formula	symmetry	case	functional	result
Gd0.75La1.25O3	Ia-3	random solid solution	r²SCAN	mean absolute spin magnetic moment within Gd atomic spheres 6.86 μ_B
Fe0.75Cr0.25B4	Pnnm	random solid solution	r²SCAN	mean absolute spin magnetic moment within Cr atomic spheres 0.39 μ_B; mean absolute spin magnetic moment within Fe atomic spheres 0.10 μ_B